Crystal	Method	Remark	Upper limit of log10 k∞ (k∞ in s⁻¹) at 200 °C	Upper limit of log10 k∞ (k∞ in s⁻¹) at 300 °C	Upper limit of log10 k∞ (k∞ in s⁻¹) at 400 °C
gas-phase reaction BMe(NMe2)2 → B(NMe2)2 + Me	a collision-limit estimate on PBE0-D3(BJ)	not checked against measurements	-26.1	-18.3	-12.8